Simulation summary

Calculations on Bi2Si2O7 in C2/m with DFT-r2SCAN yield a cell volume per atom of 13.9 Å^3/atom.

Calculations on CuSrIO6 in R3 with r2SCAN+rVV10 (remark: the magnetic order is undecided) yield a highest magnetic moment on any atom of 1.00 Bohr magnetons, a μ_0M_s of 0.18 T and a lowest energy among non-FM spin configurations, referenced to FM of 0.1 meV per magnetic atom.

With r2SCAN+D4, we obtain for AlSb2S2Br5 in P-1 a D_calc of 3.65 g/cm3 and an energy above the convex hull of competing phases of 34 meV/atom.

Calculations on BiGd4O4Br in P42/mmc with DFT-r2SCAN yield a highest magnetic moment on any atom of 6.85 Bohr magnetons, a μ_0M_s of 0.00 T and a lowest energy among non-FM spin configurations, referenced to FM of -6 meV per magnetic atom.